Simulation summary

Formula	Space group	System	Theory	Volume [Å³/atom]
B19 NbPt	-	-	DFT-HSE06	16.0
SnGe4C7	No. 156	-	GFN1-xTB (tight binding)	11.3
Cs2HgClBr3	Immm	-0.5% biaxial strain in the (100) plane	DFT-PBEsol	37.1
GaAl4P2As3	No. 119	-	r²SCAN+rVV10	21.7